Computed values

| crystal | symmetry | system | functional | result |
|---|---|---|---|---|
| germanium–silicon with 10% silicon content, grown at 900 °C and doped with gallium to 10^20.47 atoms/cm³ | - | - | VASP (PBEsol with hybrid band edges) | log10 of the hole concentration in cm⁻³ 20.47; decimal logarithm of the solubility in atoms per cubic centimetre 20.62 |
| Th3LaN5 | Cm | - | DFT (r2SCAN) | total magnetic moment per atom 0.00 μB/atom |
| Ni3Sc | P63/mmc | - | DFT (r2SCAN) | largest atomic magnetic moment 0.27 μB; spontaneous magnetization 0.13 T; magnitude of the spin polarisation P at the Fermi energy 74 % |
| HfZr2 | P-6m2 | (10-11) surface | DFT (r2SCAN) | γ_surf 1.84 J m⁻² |